Simulation summary

- adsorbate-free Ru(0001), C atom (bonded to 3 H and C; one of 3 alike) of intact adsorbed tBuOH, coverage 0.99 per nm²: r²SCAN ΔSCF on r²SCAN+rVV10 geometries (remark: its lab check passed, but had no case like this) E<sub>B</sub>(C 1s) (E<sub>F</sub> = 0, calibrated to one experimental line) 284.61 eV
- m-phase HfO<sub>2</sub> (P21/c) with a tin content of 6.25% of all cations, clamped to the polar phase's (111) plane at -2% biaxial strain, in its own lowest orientation, one quasi-random Hf30Sn2O64 cell: PBEsol (remark: not checked against measurements; the monoclinic phase is strongly distorted) ΔE vs. polar Pca21 film -7.6 meV per formula unit
- hydroxylated bixbyite-type In<sub>2</sub>O<sub>3</sub>(111), 3.4 bridging OH/nm², etch step *In + *OH + HCl(g) + H2O(g) → *In-Cl + H2O(g) + H2O(g) (HCl turning OH into H2O, with H2O as the proton's relay), 1.78 nm² cell: r²SCAN+rVV10 (remark: not checked against measurements; a higher saddle may lie on the way; includes a rearrangement after desorption; no saddle was found; the barrier from the intact adsorbed state is unknown) overall energy barrier (largest increase from any state to a subsequent one, including desorption) 1.61 eV
- wurtzite ZnO (P63mc), Ni on Zn's site, net spin 3 μB at charge +1 and 2 μB at charge 0: r²SCAN + one-dimensional multiphonon theory with HSE06 coupling (remark: the carrier changes its orbital on the way; from an extrapolated curve; other routes probably dominate; such values missed their lab check badly, and real capture can be far faster) direct MPE electron capture cross section at 300 K (initial charge +1) 3.1e-17 cm²
- amorphous In-Ga-Zn-O (In:Ga:Zn = 1:1:2), Ga atom (bonded to 4 O; 3.86 Å from the defect) at an O vacancy holding two H (charge +2; as one H on metal and a hydroxyl; the missing O was bonded to 2 In and 2 Zn; nearest metals Zn at 1.9 Å, In at 2.2 Å, In at 2.5 Å, Zn at 2.6 Å and Ga at 3.3 Å): r²SCAN (remark: such values missed their lab check; a learned potential made the glass) ⁷¹Ga quadrupole coupling C_Q (eQV_zz/h) -6.4 MHz, η<sub>Q</sub> 0.40
- bare Cu(111), C atom (bonded to 3 H and Si) of intact adsorbed SiMe(NMe2)3, coverage 1.14 per nm²: r²SCAN ΔSCF on r²SCAN+rVV10 geometries (remark: not checked against measurements; the hole is probably overscreened in this small cell) core-level C 1s binding-energy shift (relative to C bonded to 3 H and Si in gaseous SiMe(NMe2)3, after adding the adsorbate-free surface's work function) 0.07 eV, final-state (screening) part of the C 1s shift (relative to C bonded to 3 H and Si in gaseous SiMe(NMe2)3, after adding the adsorbate-free surface's work function) -1.94 eV
- Ga-Zn-O in the amorphous phase (Ga:Zn at. ratio 2:1), O atom (bonded to 3 Ga at 1.87 to 1.93 Å) (the lower in coupling of 2 such), defect-free, quenched sample 6: r²SCAN (remark: such values missed their lab check; a learned potential made the glass) ¹⁷O C_Q 5.93 MHz, η<sub>Q</sub> 0.46
- ordered Ga<sub>0.75</sub>Al<sub>0.25</sub>P (P-43m), Li<sub>i</sub> defect, an ordered alloy, in the growth that favours it most, with chemical potentials relative to the elements of -0.9 eV for Li: r²SCAN with HSE06 band edges (remark: a lower state may be missing; not checked against measurements) defect formation energy at the valence band maximum (q = +1) -0.54 eV, energy of defect formation with the Fermi level at the gap centre 0.61 eV
- In-Zn-O in the amorphous phase (In:Zn at. ratio 5:1), In atom (bonded to 6 O; 2.51 Å from the defect) at interstitial H (charge -1; as H on metal; nearest metals In at 1.8 Å, In at 2.3 Å, In at 2.5 Å, In at 3.1 Å and In at 3.1 Å): HSE06 on r²SCAN geometries (remark: such values missed their lab check, which had only other elements; a learned potential made the glass; usually not the lowest form at this charge; includes a lasting rearrangement of the glass) C_Q(¹¹⁵In) 275 MHz
- Ruddlesden-Popper Sr4Ti3O10 with 2 Pb for Sr in 2 formula units, lowest arrangement found, stress-free, space group P-1, the ideal Ruddlesden-Popper cell's axes a ≤ b: r²SCAN+rVV10 (remark: not checked against measurements; functionals disagree on whether it's polar; includes local shifts around the defects) P<sub>ionic</sub> from formal oxidation states 0.0 μC/cm²
- bulk LaCl3 (P63/m), etch reaction LaCl3(s) + 3 Hacnac(g) → La(acnac)3(g) + 3 HCl(g) (acnac = 4-iminopent-2-en-2-olate): HSE06-D3(BJ)//r²SCAN+rVV10 (remark: only r2SCAN+rVV10 has a lab check's verdict) overall energy of reaction per atom etched 4.02 eV
- InGaZnO4 (R3m) with B on 11.1% of the Zn sites (1.4×10²¹ cm⁻³), crystal with Ga and Zn in separate layers, periodic array of neutral dopants, at the undoped r2SCAN lattice, site symmetry m, no spin-orbit coupling: HSE06 on r²SCAN geometries (remark: this method missed its lab check; another form is close in energy, and other methods may prefer it) calculated change in E<sub>g</sub> with doping (host-like valence edge to host-like conduction edge) -0.160 eV
- cubic Sc2O3 (Ia-3), Zr on Sc's site next to interstitial H, in its lowest form at each charge: DD-r²SCAN (remark: the pair may not be bound; not checked against measurements) relaxation volume ΔV<sub>rel</sub> of the -2 charge state, Fermi energy at the valence band edge 10.0 Å^3, Ω<sub>rel</sub> for q = -2 with E<sub>F</sub> at the conduction-band minimum 7.4 Å^3, min. slope of formation energy vs. (001) biaxial tensile strain across orientational variants of the defect, q = -2, E<sub>F</sub> = VBM -139 meV/%, (dE_f/dε_∥)_max over orientations, (001) biaxial strain, tension positive, q = -2, E<sub>F</sub> = E<sub>VBM</sub> -129 meV/%, dE_f/dε for uniaxial stress ∥ [110] (ε > 0 in tension, q = -2, E<sub>F</sub> = E<sub>VBM</sub>, min. over orientations) -72 meV/%, strain coefficient of the formation energy (tension positive) for uniaxial loading along [110] with free lateral relaxation, most positive over orientations, charge -2, Fermi level at E<sub>V</sub> -26 meV/%
- hafnium carbide (Fm-3m), Cl<sub>i</sub> defect, most stable site, Cl takes a site of C and pushes that atom out, Cl next to 6 Hf and 2 C, host C displaced off the lattice sites: r²SCAN (remark: rough, from a coarse k-mesh) Ω<sub>rel</sub> 21.9 Å^3
- amorphous In-Ga-Zn oxide (In:Ga:Zn = 2:3:1), In atom (with a share of the trapped electrons; neighbours O at 2.10, 2.10 and 2.10 Å; nearest metal In at 2.83 Å; 2.84 Å from the defect) at interstitial H (charge -1; as a hydroxyl; nearest metals In at 2.6 Å, Ga at 2.6 Å, In at 2.7 Å, Ga at 2.8 Å and In at 2.8 Å): r²SCAN (remark: a learned potential made the glass; metals trap two of the electrons, and in HSE06 such forms are almost never as stable as charge +1; includes a lasting rearrangement of the glass) gain ΔN<sub>s</sub> in sphere-integrated s-state occupation, referenced to the same atom in the defect-free system 0.11
- WCl<sub>5</sub> adsorbed on the clean p(2×2) Si<sub>0.5</sub>Ge<sub>0.5</sub>(100) surface with buckled dimers, coverage 0.82 per nm², reacted: split into WCl3 (on Ge) and 2 × Cl (on Si), 2 W-Cl bonds opened: rev-vdW-DF2//r²SCAN+rVV10 (remark: the same calculation in r2SCAN+rVV10 missed its lab check; one random arrangement of the alloy; other products may be lower) reaction energy for chemisorption from the gas, with reaction at the surface (negative = exothermic) -2.76 eV
- wurtzite aluminum nitride, nearest-neighbor Ge<sub>Al</sub>–Si<sub>Al</sub> pair, charge 0: r²SCAN (remark: such values missed their lab check, which had only other elements) Al 2p XPS binding energy shift from the pristine host (initial-state approximation, one atom 2.6 Å away from the defect center) 0.03 eV, initial-state Al 2p BE shift vs. the perfect crystal (avg. of 2 atoms, 3.4 Å from defect center) 0.33 eV, Al 2p XPS binding energy shift from the pristine host (initial-state approximation, one atom 3.5 Å away from the defect center) 0.08 eV, mean Al 2p BE shift vs. defect-free bulk in the initial-state approximation (2 atoms 4.1 Å from the defect centre, lower-valued of 2 groups at this distance) 0.01 eV, initial-state Al 2p core-level binding energy shift relative to the pristine crystal, averaged over 2 atoms at 4.1 Å from the defect center (higher value of 2 inequivalent site types at that distance) 0.32 eV, initial-state Al 2p BE shift vs. the perfect crystal (avg. of 2 atoms, 4.4 Å from defect center) -0.03 eV
- OH-terminated 4H-SiC(0001), one OH per outermost Si atom, ordered monolayer of the aminosilane C15H33NSi (O-H* + R-SiMe2(NMe2) → O-SiMe2R* + HNMe2, R = undec-10-enyl): BEEF-vdW on rev-vdW-DF2 geometries (remark: not checked against measurements; on the hexagonally stacked one of this polytype's two terraces; a small difference, which magnifies errors; at one density or more, the reference surface relaxed to a lower form) incremental reaction energy per added molecule (2.04 → 2.44 nm⁻², negative if exothermic) 0.8 eV, incremental reaction energy per added molecule (2.44 → 3.05 nm⁻², negative if exothermic) -0.9 eV
- rutile germanium dioxide, S<sub>i</sub> defect, in the lowest form on its migration path: r²SCAN (remark: a rival form or path lies close; not checked against measurements) algebraically smallest eigenvalue of P<sub>ij</sub>, the elastic dipole tensor, in the +2 charge state with E<sub>F</sub> at the valence-band edge (positive if the crystal expands) 26.6 eV, elastic dipole tensor, middle principal component, q = +2, E<sub>F</sub> at VBM, positive if the defect expands the lattice 30.5 eV, largest principal value of the elastic dipole tensor in charge state +2 with the Fermi level at the VBM (positive for lattice expansion) 38.3 eV
- pentatitanium trisilicide (P6<sub>3</sub>/mcm), He<sub>i</sub> defect, most stable site, He next to 3 Ti: r²SCAN (remark: rough, from a coarse k-mesh) Ω<sub>rel</sub> 4.1 Å^3
- wurtzite AlN with Mg on 12.5% of the cation sites and Hf on 12.5% of the cation sites, with the dopants filling whole columns along c, stress-free, Al36Mg6Hf6N48 cell: HSE06 on r²SCAN+rVV10 geometries (remark: this method missed its lab check) calculated bandgap (counting any defect levels) 4.7 eV
- polar Pca2₁ ZrO<sub>2</sub> with cation-site fractions of 3.12% Sr and 3.12% Mo, stress-free, one quasi-random Zr30SrMoO64 cell, uniform polarization reversal through the tetragonal structure: PBEsol (remark: not checked against measurements) polarization switching barrier 26.8 meV per formula unit, E<sub>reversed</sub> − E<sub>initial</sub> (dopants fixed in place) -6.8 meV per formula unit, half of the polarisation reversal 2P_s along the c-axis 52.8 μC/cm²
- Hf<sub>0.25</sub>Zr<sub>0.75</sub>O<sub>2</sub>:Ca (Pca2₁, 6.25% cation-site substitution, 3.12% of O sites vacant for charge balance), stress-free, one quasi-random Zr23Hf7Ca2O62 cell, uniform polarization reversal with oxygen crossing the cation planes, through Pbcm: HSE06 on r²SCAN+rVV10 geometries calculated bandgap (at the transition state) 4.8 eV
- a-InGaZnO<sub>4</sub> (cooling rate 270 K/ps), O atom (neighbours Ga at 1.90 Å (which has 4 O), Ga at 1.91 Å (4 O), Zn at 2.11 Å (5 O), In at 2.27 Å (5 O)), defect-free, quenched sample 7, 1 eV broadening, energy scale calibrated to ZnO's measured peak: r²SCAN with a full core hole (remark: not checked against measurements; a learned potential made the glass) cross section at the 1st of 3 maxima in the O K-edge NEXAFS spectrum 1.00 Mb, O K-edge absorption cross section at the 2nd of 3 peaks 1.09 Mb, O K-edge XANES intensity at the top of peak 3 of 3 (as a cross section) 0.98 Mb
- Ga-Zn-O in the amorphous phase (Ga:Zn at. ratio 1:1), Ga atom (bonded to 4 O; 3.18 Å from the defect) at an O vacancy holding one H (charge -1; as H on metal; the missing O was bonded to 1 Ga and 3 Zn; nearest metals Zn at 1.7 Å, Zn at 1.9 Å, Ga at 2.2 Å, Zn at 2.6 Å and Ga at 3.2 Å): HSE06 on r²SCAN geometries (remark: such values missed their lab check; a learned potential made the glass; metals trap two of the electrons) ⁷¹Ga quadrupole coupling C_Q (eQV_zz/h) 8.3 MHz
- a Ge vacancy near the interface of SiO2 on Si0.75Ge0.25(110) strained to Si, 4.8 Å into the Si0.75Ge0.25 from interface 1, at a site bonded to 1 Ge + 3 Si: HISS (remark: one site in one model; a nearby site is lower; a lower state of another sort isn't counted; the carrier is trapped on other atoms nearby; the same calculation in HSE06 missed its lab check) effective Hubbard correlation energy U of the defect at charge 0 0.78 eV, effective Hubbard correlation energy U of the defect at charge -1 0.21 eV
- clean monoclinic HfO<sub>2</sub>(001) surface, Cl atom (in Cl4Si2; bonded to Si; one of 4 alike) of reacted Si2Cl6 (split into Cl4Si2 (on O) and 2 × Cl (on Hf)), coverage 0.95 per nm²: PBEsol ΔSCF on r²SCAN+rVV10 geometries (remark: not checked against measurements; the surface is metastable, as it has a lower form; other products may be lower) Cl 2p3/2 BE shift (reference: Cl attached to Si in Si<sub>2</sub>Cl<sub>6</sub> vapor) -1.80 eV
- alpha-cristobalite SiO<sub>2</sub> (101) surface carrying 4.9 × 10¹⁴ single silanols/cm², band of the Si-O stretch of O bonded to Hf and Si (mixed with the bend of OH bonded to Hf and Si; Hf-O stretch of O bonded to Hf and Si; one mode per cell) at the reacting site before the step O-HfCl(OH)2* + H2O → O-Hf(OH)3* + HCl (earlier: HfCl4 binds at O-H and loses Cl as HCl, then H2O replaces the grafted group's Cl with OH, releasing HCl (twice)), 1.6 nm² cell: r²SCAN+rVV10 (remark: not checked against measurements) IR band intensity per simulation cell (electric field along the surface normal) 350 km/mol
- α-alumina (R-3c), nearest-neighbor C<sub>Al</sub>–Zn<sub>Al</sub> pair, charge +1, spin 1/2, about C1 symmetry, nucleus: Al with 6 O at 1.83 to 1.99 Å, 1.83 Å from the atom with the most spin: r²SCAN on HSE06 geometries ²⁷Al nuclear quadrupole coupling constant (NQCC) -3.61 MHz, local spin population from Voronoi analysis -0.006 electrons
- cleavage of the Hf–O bond by HF in water for the Hf(OH)<sub>3</sub>-OHf(OH)<sub>3</sub> cluster model of HfO<sub>2</sub>, 4 further explicit waters, etchant at 1 mol/L, a path on which the metal first binds the new group: PBE0-D3(BJ)/SMD//B3LYP-D4 (remark: this method missed its lab check; includes the metal's uptake of water; the metal may hold too few waters; forms with a further bridge, which can be much lower, were left out) ΔG<sub>RC</sub> relative to isolated reactants (T = 25 °C) -90.2 kJ/mol, ΔG of TS1 for Hf-F bond formation at 25 °C with respect to the separate reactants -57.1 kJ/mol, free energy of intermediate 1 (bond not yet cleaved, new ligand other than water bound to the metal) at 25 °C with respect to the separated reactants -129.0 kJ/mol, Gibbs free energy of TS2 (2 H transfers) relative to the separated reactants at 25 °C -82.2 kJ/mol, relative free energy of the bond-intact second intermediate bearing a new non-aqua ligand on the metal (25 °C, sum of isolated reactants set to zero) -82.7 kJ/mol, free energy at 25 °C of the third activated complex (cleavage of the Hf-O bond) with the separated reactants taken as zero -80.6 kJ/mol
- the aqueous cleavage of the Si-N bond of Si(NHSiH3)(OH)2-NHSiH3 (a cluster model of silicon nitride) by HF with HCl, 3 further explicit waters, etchant at 1 mol/L, its parts already together, associative path: r²SCAN-D4/SMD//B3LYP-D4 (remark: this method missed its lab check) ΔG<sub>RC</sub> relative to isolated reactants (T = 25 °C) 0.7 kJ/mol, Gibbs activation energy ΔG‡ of TS1 measured from the separate reactants (3 H transfers with formation of the Si-F bond, 25 °C) 25.1 kJ/mol, Gibbs free energy of the intermediate (adduct) relative to the separated reactants at 25 °C -23.3 kJ/mol, ΔG(isolated reactants → transition state 2) for cleavage of the Si–N bond at 25 °C -11.6 kJ/mol, Gibbs free energy of the product complex relative to the separated reactants at 25 °C -67.9 kJ/mol
- reaction CH2C(C)CH* → CH2CC* + CH* on Al-terminated RuAl(100) precovered with 1.9 tmm per nm², 1.07 nm² cell, tmm: trimethylenemethane: rev-vdW-DF2 (remark: not checked against measurements) reaction energy E<sub>rxn</sub>, non-interacting separate adsorbates 0.32 eV